First-principles data

CdPbSe₂ in P4/mmm was studied in r2SCAN, where its V/N equals 26.3 Å³ per atom.

TiGaSi in Cmcm (+2.4% biaxial strain in the (001) plane) was studied in PBEsol (remark: without LO-TO splitting), where its highest optical phonon frequency at Γ equals 397 cm-1.

NiO2 in P63mc (-0.75% biaxial strain in the (0001) plane) was studied in rVV10 (remark: doubtful: it relaxed to a cell whose proportions differ from the given one's by over 8%), where its strain energy equals 1.426 meV atom⁻¹ and its direction-averaged in-plane stress σ_ip (positive for tension) equals -3.058 GPa.

Within rVV10, Y₂ZnNi₃ in R-3m is found to have a near-Fermi-level density of states (DOS, window half-width ≈ 0.2 eV) of 0.704 states/eV per atom.

Within LDA, Ca6Ni2PdIn3 in Cmmm is found to have a near-Fermi-level density of states (DOS, window half-width ≈ 0.4 eV) of 0.629 states/eV per atom.

Within SCAN+rVV10, NbRuCo₂ in P4/mmm (+1.5% shear strain between [001] and [110]) is found to have a near-Fermi-level density of states (DOS, window half-width ≈ 0.2 eV) of 0.857 states/eV per atom, an average Fermi velocity of 3.620 10⁵ m/s, a strain energy of 1.528 meV atom⁻¹ and a shear stress σ_s of 2.761 GPa.

foordite (SnNb₂O₆) was studied in r2SCAN, where its static dielectric constant equals 106.4.

Within rVV10, HfPtS₄ in P-3m1 (-2% biaxial strain in the (0001) plane) is found to have a lowest optical-branch frequency at the BZ center (negative for an imaginary mode) of 26.03 cm-1.

Sc₃AuZn₃Si₂ in P-62m was studied in r2SCAN, where its near-Fermi-level density of states (DOS, window half-width ≈ 0.2 eV) equals 0.224 states/eV per atom.

Within r2SCAN+D3(BJ), MgAs2O6 in C2/m is found to have a V/N of 12.0 Å³ per atom.

Within PBEsol, TiCuAl₂ in P4/mmm is found to have an electrical resistivity at 300 K of 11.2 μΩ·cm.

TiGeN2O in Cc was studied in SevenNet-0 (machine-learned potential), where its formation energy per atom equals -1.24 eV/atom.

Ti5VAl2C4 in P-3m1 was studied in MACE-MPA-0 (machine-learned potential), where its Hill shear modulus equals 105.2 GPa, its Hill-averaged Young's modulus equals 256.3 GPa, its elastic tensor component C11 equals 342.4 GPa, its elastic tensor component C12 equals 116.7 GPa, its elastic tensor component C13 equals 65.78 GPa and its elastic tensor component C33 equals 225.4 GPa.

Within r2SCAN, HfGe₃Zr₄N₂ in Fmmm (remark: without LO-TO splitting) is found to have a highest optical phonon frequency at Γ of 594 cm-1.

Within LDA+U, SrAg₂O₂ in I4₁/amd is found to have a lowest optical-branch frequency at the BZ center (negative for an imaginary mode) of 23.22 cm-1, a ⟨ε_∞⟩ of 6.461 and a mean long-wavelength refractive index of 2.542.

Within HSE06, In5GaP4Sb2 in C222 (+0.5% uniaxial strain along [010]) is found to have a calculated minimum direct band gap of 0.652 eV, a strain energy of 0.127 meV atom⁻¹ and a σ_uniaxial (tensile > 0) of 0.294 GPa.

Cs₂AuH₅ in I4mm was studied in PBEsol, where its calculated minimum direct band gap equals 1.282 eV.

Within PBEsol, PtSiS in Pca2₁ (at 10 GPa) is found to have a static dielectric constant of 18.5.

Within SevenNet-l3i5 (machine-learned potential), ordered Mg₀.₄Cd₀.₂Hg₀.₂Zn₀.₂Te in Cm is found to have a Hill shear modulus of 13.06 GPa, a Hill-averaged Young's modulus of 34.81 GPa, a Voigt-Reuss-Hill Poisson ratio ν_VRH of 0.333, a longitudinal sound speed in the polycrystalline material of 3.186 km/s, a transverse sound velocity v_t of the polycrystalline aggregate of 1.593 km/s and a Debye temperature derived from elastic moduli of 163.6 K.

Within HSEsol, BaAuCuZn in R3m is found to have a near-Fermi-level density of states (DOS, window half-width ≈ 0.2 eV) of 0.428 states/eV per atom and an average Fermi velocity of 7.084 10⁵ m/s.

Ba2Rh in P-3m1 was studied in HSE06, where its B_0 equals 11 GPa.

In₄Al₂P₃Sb₃ in P3m1 (+0.8% uniaxial strain along [11-20]) was studied in r2SCAN, where its lowest optical-branch frequency at the BZ center (negative for an imaginary mode) equals 27.81 cm-1.

GaY₂Ag in Fm-3m was studied in N12, where its V/N equals 22.8 Å³ per atom.

HfMoN in P4/nmm was studied in PET-MAD-S 1.6 (machine-learned potential), where its elastic tensor component C44 equals 144.6 GPa, its Voigt-Reuss-Hill Poisson ratio ν_VRH equals 0.230, its longitudinal sound speed in the polycrystalline material equals 6.034 km/s, its transverse sound velocity v_t of the polycrystalline aggregate equals 3.571 km/s and its Debye temperature derived from elastic moduli equals 499.0 K.